[PBEsol] MgZnSi2P4 (I-4): lattice constant a = 5.510 Å, lattice constant c = 10.41 Å, density = 2.835 g/cm³, mean distance to the nearest neighbour = 2.298 Å, mean distance from Si to its 4 nearest neighbours = 2.255 Å
[LDA] trigonal SrRu2O6 (P-31m, trigonal), C_O, 16.7% C (remark: doubtful): net spin moment of the cell = 0.001 μB, largest spin moment on one atom = 0.000 μB
[r2SCAN] monoclinic Zr3Cr2N5 (C2/m, monoclinic), V_Cr^{×}, 30-atom cell: mean outward shift of the defect site's first shell of neighbours = 0.156 Å, largest shift of a host atom = 0.202 Å
[r²SCAN+rVV10] δ-elemental chromium, Co_Cr (12-fold site), 1 in 32: substitution energy = 0.2 eV
[PBEsol] HCdOF, (010)-oriented film, about 11 Å thick (on the ordered crystal's own axes), with Br for the outermost F: ionization energy = 6.4 eV
[r2SCAN] D022 NbPd3, Li_Pd (site 2 of 2), 1 in 27: lattice constant a = 3.884 Å, lattice constant c = 8.075 Å, mean distance from the doped site to its 12 nearest neighbours = 2.764 Å, change in volume per atom = -0.277 %
[r2SCAN] orthorhombic BaAu2O2 (Fddd, orthorhombic), La_Ba, 1 in 6: lattice constant a = 8.618 Å, lattice constant b = 8.541 Å, lattice constant c = 10.40 Å, mean distance from the doped site to its 2 nearest neighbours = 2.422 Å, change in volume per atom = -0.063 %
[rVV10] (100) tetragonal BaMgPt2Al surface (I-4m2, tetragonal), 6.4 Å film: work function = 3.7 eV